Simulation summary

Task: estimate the PBEsol result for Sn₂GeSeTe₂ (P3m1, trigonal) (-3% biaxial strain in the (0001) plane, other dimensions held).
Answer: E_strain 18.33 meV/atom and average in-plane normal stress (+ tensile, − compressive) -3.559 GPa

Q: What does SevenNet-l3i5+D3(BJ) (machine-learned potential) give for beta-indium monoselenide (P6₃/mmc, hexagonal) (+1% biaxial strain in the (0001) plane)?
A: The E_strain is 1.475 meV/atom and the average in-plane normal stress (+ tensile, − compressive) is 0.775 GPa.

Q: What does PET-OMat-S (machine-learned potential) give for Lu3InC (Pm-3m) (+1.6% biaxial strain in the (110) plane)?
A: The E_strain is 6.874 meV/atom and the average in-plane normal stress (+ tensile, − compressive) is 3.064 GPa.

Q: What does SevenNet-l3i5 (machine-learned potential) give for La2TaNbO8 (C2) (-0.75% biaxial strain in the (100) plane)?
A: The E_strain is 0.770 meV/atom and the average in-plane normal stress (+ tensile, − compressive) is -1.196 GPa.

Q: What does r²SCAN give for D019 trititanium aluminide (+1.8% shear strain between [1-100] and [0001])?
A: The E_strain is 1.146 meV/atom and the σ_shear is 1.232 GPa.

Task: estimate the OFR2 result for Ni6SiGe (P4/mmm) (+1% uniaxial strain along [100]).
Answer: E_strain 0.578 meV/atom and σ_uniaxial (tensile > 0) 2.324 GPa

Task: estimate the PBEsol result for Cu₂GeSe₃ (copper germanium selenide) (Cc, monoclinic) (-1% uniaxial strain along [100]).
Answer: E_strain 0.574 meV/atom and σ_uniaxial (tensile > 0) -0.822 GPa

Task: estimate the AM05 result for Hg₃MgS₄ (R3m, rhombohedral) (+2.4% biaxial strain in the (0001) plane, other dimensions held).
Answer: E_strain 10.92 meV/atom and average in-plane normal stress (+ tensile, − compressive) 2.869 GPa

Task: estimate the SevenNet-l3i5 (machine-learned potential) result for InNiY (P-62m, hexagonal) (+3% biaxial strain in the (10-10) plane).
Answer: E_strain 9.092 meV/atom and average in-plane normal stress (+ tensile, − compressive) 2.324 GPa

Q: What does PBEsol give for MnPt (P4/mmm, tetragonal) (+1.5% uniaxial strain along [100])?
A: The E_strain is 2.318 meV/atom and the σ_uniaxial (tensile > 0) is 3.624 GPa.

Task: estimate the MACE-MPA-0 (machine-learned potential) result for AlIn₂PAs₂ (Pm, monoclinic) (+1% uniaxial strain along [001]).
Answer: E_strain 0.813 meV/atom and σ_uniaxial (tensile > 0) 0.988 GPa

Task: estimate the r²SCAN result for cubic BaTiO3 (Pm-3m) (+1.5% shear strain between [001] and [110]).
Answer: E_strain 1.206 meV/atom and σ_shear 1.987 GPa

Task: estimate the vdW-DF2 result for wurtzite-stannite copper zinc germanium selenide (+1.6% biaxial strain in the (100) plane).
Answer: E_strain 3.357 meV/atom and average in-plane normal stress (+ tensile, − compressive) 1.350 GPa

Task: estimate the r2SCAN+D3(BJ) result for SnSSe (P6₃mc, hexagonal) (+2% biaxial strain in the (0001) plane).
Answer: E_strain 8.424 meV/atom and average in-plane normal stress (+ tensile, − compressive) 2.688 GPa

Q: What does PET-OMat-S (machine-learned potential) give for Ru₃Cr (Pm-3m, cubic) (+1.6% uniaxial strain along [001])?
A: The E_strain is 2.173 meV/atom and the σ_uniaxial (tensile > 0) is 3.386 GPa.

Task: estimate the GFN1-xTB (tight binding) result for Sn₄CSi₃ (Amm2, orthorhombic) (+1% biaxial strain in the (001) plane).
Answer: E_strain 0.967 meV/atom and average in-plane normal stress (+ tensile, − compressive) 0.684 GPa